Crystal  Symmetry  System  Theory  Remark  Result
magnesium tantalate (MgTa2O6)  Pbcn, no. 60  Ta self-interstitial (Ta_i)  r2SCAN with HSE06 band edges  further charges may be stable  number of unpaired spins in charge state +5 0.00; number of unpaired spins in charge state +3 0.00; number of unpaired spins in charge state +2 1; number of unpaired spins in charge state +1 0.00; number of unpaired spins in charge state 0 1; number of unpaired spins in charge state -1 0.00
Zn3O(SO4)2  P21/m  C on O's site, site 2e at 0.63 0.25 0.26  r2SCAN with HSE06 band edges  -  number of unpaired spins in charge state +2 0.00; number of unpaired spins in charge state +1 1; number of unpaired spins in charge state 0 0.00; number of unpaired spins in charge state -1 1; number of unpaired spins in charge state -2 0.00
magnesium silicon phosphide (MgSiP2)  Pna2_1, no. 33  Mn replacing Mg (Mn_Mg)  r2SCAN with HSE06 band edges  further charges may be stable  number of unpaired spins in charge state 0 5; number of unpaired spins in charge state -1 4
ZrCaGeO5  P-1, no. 2  N replacing O (N_O), lattice site 2i, frac. coords [0.31, 0.89, 0.63]  r2SCAN with HSE06 band edges  further charges may be stable  number of unpaired spins in charge state +3 2; number of unpaired spins in charge state +2 1; number of unpaired spins in charge state +1 0.00; number of unpaired spins in charge state 0 1; number of unpaired spins in charge state -1 0.00
AgAl3As2Te2  P-4m2  Te vacancy  r2SCAN+rVV10 with HSE06 band edges  further charges may be stable  number of unpaired spins in charge state 0 0.00; number of unpaired spins in charge state -1 1; number of unpaired spins in charge state -2 0.00
MgK2H4  I4/mmm, no. 139  Na replacing K (Na_K)  r2SCAN with HSE06 band edges  -  number of unpaired spins in charge state +2 0.00; number of unpaired spins in charge state 0 0.00; number of unpaired spins in charge state -1 1
defect chalcopyrite zinc thiogallate  I-4, no. 82  S-on-Ga antisite defect (S_Ga), crystallographic site 2c, frac. coords. [0, 0.5, 0.25]  r2SCAN with HSE06 band edges  further charges may be stable  number of unpaired spins in charge state +3 0.00; number of unpaired spins in charge state +2 1; number of unpaired spins in charge state +1 0.00; number of unpaired spins in charge state 0 1; number of unpaired spins in charge state -1 0.00; number of unpaired spins in charge state -2 1
SnNa2K3P3  Cmce, no. 64  Sn-on-Na antisite defect (Sn_Na), 8d site (0.24, 0, 0)  r2SCAN+rVV10 with HSE06 band edges  -  number of unpaired spins in charge state +3 0.00; number of unpaired spins in charge state +2 1; number of unpaired spins in charge state +1 0.00; number of unpaired spins in charge state 0 1
cassiterite (tin dioxide)  -  Si replacing Sn (Si_Sn)  r2SCAN with HSE06 band edges  -  number of unpaired spins in charge state +1 1; number of unpaired spins in charge state 0 0.00
BaSF  C2/m  O on F's site  r2SCAN with HSE06 band edges  further charges may be stable  number of unpaired spins in charge state 0 1; number of unpaired spins in charge state -1 0.00
PdSe  P42/mbc  N on Se's site, site 8g at 0.4 0.9 0.25  r2SCAN with HSE06 band edges  -  number of unpaired spins in charge state +1 0.00; number of unpaired spins in charge state 0 1; number of unpaired spins in charge state -1 0.00
In2Se2S  I41md  F on S's site  r2SCAN+rVV10 with HSE06 band edges  -  number of unpaired spins in charge state +1 0.00; number of unpaired spins in charge state 0 1; number of unpaired spins in charge state -1 0.00
magnesium orthotellurate (Mg3TeO6)  R3, no. 146  interstitial H atom (H_i)  r2SCAN with HSE06 band edges  -  number of unpaired spins in charge state +1 0.00; number of unpaired spins in charge state 0 1; number of unpaired spins in charge state -1 0.00
ordered GaSb0.75As0.25  P-43m, no. 215  Sb self-interstitial (Sb_i)  r2SCAN+rVV10 with HSE06 band edges  further charges may be stable  number of unpaired spins in charge state +3 0.00; number of unpaired spins in charge state 0 1; number of unpaired spins in charge state -1 0.00
Sn2MgO3  Pnma, no. 62  F replacing O (F_O), crystallographic site 4c, frac. coords. [0.04, 0.25, 0.27]  r2SCAN with HSE06 band edges  further charges may be stable  number of unpaired spins in charge state +1 0.00; number of unpaired spins in charge state 0 1
InAlO3  P63/mmc  Mg on In's site  r2SCAN with HSE06 band edges  further charges may be stable  number of unpaired spins in charge state 0 1; number of unpaired spins in charge state -1 0.00
SrCu2GeS4  P3221  N on S's site, site 6c at 0.1 0.77 0.5  r2SCAN with HSE06 band edges  -  number of unpaired spins in charge state 0 1; number of unpaired spins in charge state -1 0.00
beta-gallium oxide  -  interstitial As atom (As_i)  r2SCAN with HSE06 band edges  further charges may be stable  number of unpaired spins in charge state +5 0.00; number of unpaired spins in charge state +3 0.00; number of unpaired spins in charge state +1 0.00; number of unpaired spins in charge state 0 1
Ba3Zr2O7  I4/mmm  Mn on Zr's site  r2SCAN with HSE06 band edges  further charges may be stable  number of unpaired spins in charge state 0 3; number of unpaired spins in charge state -1 4; number of unpaired spins in charge state -2 5
Zn2SrO3  Immm, no. 71  N replacing O (N_O), on the 4j site with fractional coordinates 0.5, 0, 0.2  r2SCAN with HSE06 band edges  -  number of unpaired spins in charge state +3 2; number of unpaired spins in charge state +1 2; number of unpaired spins in charge state 0 1; number of unpaired spins in charge state -1 0.00
MgB9N  R-3m, no. 166  C replacing N (C_N)  r2SCAN with HSE06 band edges  -  number of unpaired spins in charge state +1 0.00; number of unpaired spins in charge state 0 1; number of unpaired spins in charge state -1 0.00
hexagonal boron nitride  -  B-site vacancy (V_B)  r2SCAN+rVV10 with HSE06 band edges  -  number of unpaired spins in charge state +2 1; number of unpaired spins in charge state +1 0.00; number of unpaired spins in charge state 0 1; number of unpaired spins in charge state -1 2; number of unpaired spins in charge state -2 1; number of unpaired spins in charge state -3 0.00
zinc-blende InP  F-43m  Na on In's site  r2SCAN+rVV10 with HSE06 band edges  further charges may be stable  number of unpaired spins in charge state -1 1; number of unpaired spins in charge state -2 0.00
Cd2MgSe2S  Cmc2_1, no. 36  In replacing Cd (In_Cd)  r2SCAN+rVV10 with HSE06 band edges  further charges may be stable  number of unpaired spins in charge state +1 0.00; number of unpaired spins in charge state 0 1